Computed values

formula & symmetry & case & method & result & expt. \\
\hline
B2NP & R3m & - & DFT (r2SCAN) & crystallographic density Dx 3.158 g/cm^3; avg. NN distance rNN 1.688 Å; cell parameter a 2.915 Å; lattice constant c 28.54 Å; B-site bond distance averaged over the first neighbor shell 1.773 Å & - \\
GaHgI & P3m1 & - & rev-vdW-DF2 & crystallographic density Dx 6.697 g/cm^3; avg. NN distance rNN 3.041 Å; cell parameter a 4.619 Å; lattice constant c 5.332 Å; mean bond length between the I site and its 3 nearest neighbours 3.137 Å & - \\
TaAlPb2O6 & Fm-3m & - & hybrid DFT (HSE06) & crystallographic density Dx 9.913 g/cm^3; avg. NN distance rNN 2.105 Å; cell parameter a 7.837 Å; mean bond length between the Pb site and its 12 nearest neighbours 2.771 Å & - \\
niobium monocarbide & Pm-3m & - & DFT (r2SCAN) & crystallographic density Dx 6.255 g/cm^3; avg. NN distance rNN 2.186 Å; cell parameter a 4.372 Å; mean bond length between the C site and its 4 nearest neighbours 2.186 Å & NbC (face-centred cubic, Fm-3m): density = 7.85 g/cm³ \\
SbTeCl & C2/m & - & r2SCAN+D3(BJ) & crystallographic density Dx 5.080 g/cm^3; avg. NN distance rNN 2.854 Å; cell parameter a 13.29 Å; b-axis lattice constant 4.111 Å; lattice constant c 8.538 Å; β (conventional cell) 127.0 ° & - \\
AlWS4 & C2/m & - & DFT (r2SCAN) & crystallographic density Dx 4.939 g/cm^3; avg. NN distance rNN 2.317 Å; cell parameter a 11.12 Å; b-axis lattice constant 6.769 Å; lattice constant c 6.109 Å; β (conventional cell) 97.33 ° & - \\
KNaSe & R-3m & - & hybrid DFT (HSE06) & crystallographic density Dx 2.234 g/cm^3; avg. NN distance rNN 3.132 Å; cell parameter a 5.245 Å; lattice constant c 26.41 Å; K-site bond distance averaged over the first neighbor shell 3.098 Å & - \\
B2AsP & P3m1 & superlattice period 3 + 3 & DFT (r2SCAN) & crystallographic density Dx 4.181 g/cm^3; avg. NN distance rNN 2.001 Å; cell parameter a 3.279 Å; lattice constant c 16.31 Å; mean P–neighbor distance (4 nearest neighbors) 1.996 Å; mean As–neighbor distance (4 nearest neighbors) 2.042 Å & - \\
BaPbSe2 & P63/mmc & - & hybrid DFT (HSE06) & crystallographic density Dx 6.374 g/cm^3; avg. NN distance rNN 3.166 Å; cell parameter a 4.466 Å; lattice constant c 15.15 Å; mean bond length between the Pb site and its 6 nearest neighbours 3.130 Å & - \\
Ir3EuB2 & P6/mmm & - & DFT (PBEsol) & crystallographic density Dx 15.61 g/cm^3; avg. NN distance rNN 2.305 Å; cell parameter a 5.618 Å; lattice constant c 2.920 Å; mean bond length between the Eu site and its 20 nearest neighbours 3.164 Å & - \\
CuAlBi & P63mc & - & DFT (r2SCAN) & crystallographic density Dx 7.694 g/cm^3; avg. NN distance rNN 2.592 Å; cell parameter a 4.251 Å; lattice constant c 8.260 Å; mean bond length between the Al site and its 3 nearest neighbours 2.509 Å & - \\
Ta2W3Ru2 & R-3m & - & DFT (r2SCAN) & crystallographic density Dx 16.72 g/cm^3; avg. NN distance rNN 2.652 Å; cell parameter a 4.490 Å; lattice constant c 19.04 Å; mean bond length between the Ru site and its 8 nearest neighbours 2.738 Å & - \\